DFT results

[PBE+D3(BJ)] selenium disulfide (SeS2) (space group C2) (remark: doubtful): cell volume per atom = 23.7 Å³ per atom
[MACE-MPA-0 (machine-learned potential)] LaAl2Ge2 (space group P-3m1): ΔH_f = -0.48 eV per atom
[PBE+D3(BJ)] hafnium ditelluride (HfTe2) (space group P-3m1), V_Hf^0, 27-atom cell, Hf-rich: energy of formation = 4.12 eV
[r²SCAN] BeCdSn2P4 (100) (space group I-4), 14.2 Å film: specific surface energy = 1.03 J m-2